r2SCAN+rVV10 run on 2H-molybdenum(IV) sulfide (P6_3/mmc, hexagonal) finished: energy above the convex hull = 5 meV atom⁻¹, cohesive energy (E_coh) = 5.04 eV per atom, ρ_calc = 4.86 g/cm^3; vs experiment: cohesive energy 1488.1 kJ/mol (molybdenite-2H, 298 K, enthalpy of atomisation from thermochemical data), density 5060 kg/m³ (hexagonal, 298 K)
r2SCAN with HSE06 band edges run on Ge7Si25 (P1, triclinic), V_Si, 1a site at x = 0.87, y = 0.88, z = 0.13, growth conditions giving the lowest defect formation energy (remark: further charges may be stable) finished: midgap formation energy = 3.35 eV
HSE06 run on Tl2TiO3(100) slab (Pnma, orthorhombic), terminated by O over TlO, from the bulk band edges finished: conduction band minimum below the vacuum level = 2.5 eV
HSE06 run on barium orthotitanate (P2_1/c, monoclinic), F_O, reduced coordinates (0.28, 0.01, 0.57), position 4e (remark: further charges may be stable) finished: emission FWHM at 300 K for hole capture in charge state 0 = 0.78 eV
HSE06 run on HfSiO4 (I41/amd), B on Si's site next to N on O's site (remark: B_Si–N_O(+4) has rearranged away from the named sites; N_O(+5) may not be converged; the host may rearrange around N_O(+5)) finished: pair binding energy (energy released on pairing) for Fermi energy at the valence band edge = 2.90 eV
r2SCAN+rVV10 with HSE06 band edges run on rocksalt strontium sulphide (Fm-3m, cubic), O_S finished: PL FWHM (300 K, electron capture, initial charge +1) = 0.51 eV
r2SCAN run on cubic scandium dodecaboride, dilute O_B finished: solution energy referenced to the solute chemical potential at saturation = 4.93 eV, volume difference relative to the pure host = -2.3 Å³ per solute atom, E_bind of the solute with its most strongly bound neighboring vacancy = 1.52 eV
r2SCAN+rVV10 run on silicon monotelluride (Cm, monoclinic) finished: theoretical monolayer band gap = 0.79 eV, theoretical minimum vertical band gap of the free-standing layer = 0.96 eV, theoretical Eg (monolayer, with SOC) = 0.72 eV
HSE06 run on AuInCr4S8(100) slab (F-43m, cubic), terminated by a half layer of Au over 2 S, from the bulk band edges finished: conduction band minimum below the vacuum level = 5.1 eV
r2SCAN+rVV10 with HSE06 band edges run on Mg4SnSe6 (Cc, monoclinic), Se_Sn finished: unpaired electron number in the q = +2 state = 0.00, unpaired electron number in the q = 0 state = 0.00, unpaired electron number in the q = -1 state = 1, unpaired electron number in the q = -2 state = 0.00
r2SCAN run on hexagonal tungsten disilicide(10-10) slab, terminated by W over 2 Si finished: work function = 4.3 eV; vs experiment: WSi2 (I4/mmm): work function 4.62 eV
r2SCAN run on Fe6Si(0001) slab (R-3m, rhombohedral), terminated by a half layer of Si over Fe finished: work function = 4.6 eV
r2SCAN+rVV10 run on WMoS4(0001) slab (P-3m1, trigonal), terminated by S over Mo, S, S and W, from the bulk band edges finished: conduction band minimum below the vacuum level = 4.4 eV
r2SCAN with HSE06 band edges run on fergusonite LaNbO4 (C2/c), interstitial O, in the growth that favours it most (remark: further charges may be stable) finished: E_form at the VBM (q = +2) = 0.05 eV, E_form at the VBM (q = +1) = 1.16 eV, E_form at the VBM (q = 0) = 2.19 eV, E_form at the VBM (q = -1) = 4.73 eV, E_form at the VBM (q = -2) = 7.01 eV
r2SCAN run on BN, Ru migration by the interstitial mechanism, zinc-blende, charge +2 (remark: this method missed its lab check) finished: activation energy for 3D migration = 3.70 eV
r2SCAN run on SrRh5As2(011) slab (Immm, orthorhombic), terminated by Rh over As finished: work function = 4.5 eV
r2SCAN+rVV10 run on Bi3InSn2Se8 (C2/m), (20-1) surface, ending in half a plane of Bi over Sn finished: isotropic surface stress f (tensile positive) = 0.3 N/m
r2SCAN+rVV10 with HSE06 band edges run on Ag3NbS4 (P-43m, cubic), Ag_i finished: zero-phonon energy for hole capture at a centre of charge 0 = 1.73 eV, Franck–Condon shift for hole capture at charge 0 = 0.05 eV, peak photon energy emitted if hole capture by the 0 charge state is radiative = 1.67 eV, emission FWHM at 300 K for hole capture in charge state 0 = 0.12 eV
r2SCAN+rVV10 run on C16H12CoN6S2(201) slab (C2/c, monoclinic), terminated by H over S (out of C2HNS), H (out of C2HNS), C (out of CH), C2H, H (out of CHN), a half layer of H2N2, CN (out of CHN), C, H (out of CH), C, H, C2NS (out of C2HNS), Co, C2HN (out of C2HNS) and C, from the bulk band edges finished: ionization energy = 5.0 eV
HSE06 run on Ca2SnSe3(011) slab (Immm, orthorhombic), terminated by a half layer of Sn over Se, from the bulk band edges finished: ionization energy = 4.6 eV
r2SCAN+U run on Dy2Co(SO4)2(TeO3)2 (P-1), (001) surface, ending in Dy over O (remark: 4f levels left out) finished: depth of empty surface states below the conduction band minimum = 0.35 eV, isotropic surface stress f (tensile positive) = 0.8 N/m
r2SCAN+rVV10 run on Y4Se2S (R-3m), (0001) surface, ending in Y over Se finished: surface energy σ = 1.3 J m⁻²
HSE06 run on InGa3O6 (Cm, monoclinic), Mg_Ga, crystallographic site 2a located at 0.49, 0, 0.52 (remark: The perfect crystal gains by a distortion that a defect or a carrier set off in another calculation, so it is probably unstable at 0 K, and these numbers are for the undistorted form) finished: (0/−) level relative to the valence band maximum = 1.29 eV, (0/−) level's depth below the conduction band minimum = 2.06 eV
r2SCAN run on Ba4SrSn5O15 (P4/mmm), (001) surface, ending in BaO over SnO2, BaO, SnO2 and SrO, from the bulk band edges finished: conduction band minimum below the vacuum level = 2.3 eV
r2SCAN run on Sc2Al(11-20) slab (P6_3/mmc, hexagonal), terminated by Sc2Al over Sc2Al finished: sphere-integrated magnetic moment of the topmost scandium atoms = 0.32 μ_B
r2SCAN run on BaAgP3O9 (P2_12_12_1, orthorhombic), V_Ba×, Ba-rich conditions finished: formation energy = 9.6 eV
r2SCAN+rVV10 with HSE06 band edges run on Rb2Mg5As4 (Cmcm, orthorhombic), O_As, Wyckoff position 8f (0, 0.27, 0.1) finished: (+/0) level relative to the valence band maximum = 1.46 eV, (+/0) level's depth below the conduction band minimum = 0.64 eV, (0/−) level relative to the valence band maximum = 2.02 eV, (0/−) level's depth below the conduction band minimum = 0.08 eV
r2SCAN run on BaAu2InSn(001) slab (P4/nmm, tetragonal), terminated by In over 2 Au and, on the other side, terminated by Ba over Au finished: mean surface excess energy per unit area = 0.79 J m⁻², mean tensile surface stress averaged over in-plane directions = 0.6 N/m
r2SCAN with HSE06 band edges run on Hf2Pd2AlSb (I-42d, tetragonal), V_Al finished: (3+/2+) level relative to the valence band maximum = 0.06 eV, (3+/2+) level's depth below the conduction band minimum = 0.63 eV, (2+/+) level relative to the valence band maximum = 0.20 eV, (2+/+) level's depth below the conduction band minimum = 0.49 eV, (+/0) level relative to the valence band maximum = 0.32 eV, (+/0) level's depth below the conduction band minimum = 0.37 eV
r2SCAN run on monoclinic zirconium oxide (P2_1/c, monoclinic), nearest-neighbor N_O–Ti_Zr pair (remark: N_O–Ti_Zr(+7) may not be converged) finished: metastable (7+/6+) level relative to the valence band maximum = -0.24 eV
HSE06 run on m-hafnium dioxide, nearest-neighbor Sn_Hf–Cu_i pair finished: metastable (+/0) level relative to the valence band maximum = 4.26 eV, metastable (+/0) level's depth below the conduction band minimum = 1.43 eV, metastable (0/−) level relative to the valence band maximum = 4.00 eV, metastable (0/−) level's depth below the conduction band minimum = 1.69 eV, metastable (−/2−) level relative to the valence band maximum = 5.41 eV, metastable (−/2−) level's depth below the conduction band minimum = 0.28 eV
r2SCAN run on zincblende gallium(III) arsenide, nearest-neighbor N_As–Sn_Ga pair finished: (+/0) level relative to the valence band maximum = 0.75 eV, (0/−) level relative to the valence band maximum = 0.93 eV